Calculated properties

r2SCAN+rVV10 predicts that PuO2(OH)2 (C2/m) has a magnetic moment of 0.0 μB/atom.

r2SCAN+rVV10 gives Ba3YbInS6 (R-3c, rhombohedral) a magnetic moment of 0.1 μB/atom.

r2SCAN gives LaSc3Co (Pm-3m, cubic) a magnetic moment of 0.0 μB/atom.

r2SCAN gives Ti4VBi2 (I4/mcm) a magnetic moment of 0.0 μB/atom.

r2SCAN predicts that TlMnRhSe3 (Cmcm, orthorhombic) has a magnetic moment of 0.0 μB/atom.

r2SCAN predicts that Ti5Nb2Pt (I4/mmm, tetragonal) has a magnetic moment of 0.0 μB/atom.

r2SCAN gives La3Zn2Ge2 (Immm) a magnetic moment of 0.0 μB/atom.

r2SCAN gives Sc2ZrPd3 (P4/mmm, tetragonal) a magnetic moment of 0.0 μB/atom.

r2SCAN predicts that ScTiSe3 (C2/m, monoclinic) has a magnetic moment of 0.0 μB/atom.

r2SCAN gives Eu2Sn2O7 pyrochlore a magnetic moment of 1.1 μB/atom.

r2SCAN+U gives KMnF6 (P-1, triclinic) a magnetic moment of 0.2 μB/atom.

r2SCAN+U+rVV10 gives TlCeVCl6 (P-31c, trigonal) a magnetic moment of 0.0 μB/atom.

r2SCAN gives Y4Fe7Ge6 (Im-3m, cubic) a magnetic moment of 0.0 μB/atom.

r2SCAN+U predicts that KMnF4·H2O (C2/c, monoclinic) has a magnetic moment of 0.0 μB/atom.

r2SCAN gives TiWMoMn (F-43m, cubic) a magnetic moment of 0.2 μB/atom.

r2SCAN predicts that Sr13Mg2 (P-1, triclinic) has a magnetic moment of 0.1 μB/atom.

r2SCAN gives ScZr3Al2 (Pnma, orthorhombic) a magnetic moment of 0.0 μB/atom.

r2SCAN predicts that Ti3Cu3Ga2 (Pmmm) has a magnetic moment of 0.2 μB/atom.

r2SCAN predicts that BaCu(TeO3)2 (C2/c, monoclinic) has a magnetic moment of 0.0 μB/atom.

r2SCAN+rVV10 predicts that KBeMnTe3 (Cmcm, orthorhombic) has a magnetic moment of 0.7 μB/atom.

r2SCAN+U gives CdCo(AsO4)(OH) (Pnma, orthorhombic) a magnetic moment of 0.0 μB/atom.

r2SCAN gives KBiCu2F8 (I422, tetragonal) a magnetic moment of 0.0 μB/atom.

r2SCAN predicts that Ca5Ga2Sn (I4/mcm) has a magnetic moment of 0.0 μB/atom.

r2SCAN predicts that Li3Ca2YbPb3 (P-6m2, hexagonal) has a magnetic moment of 0.0 μB/atom.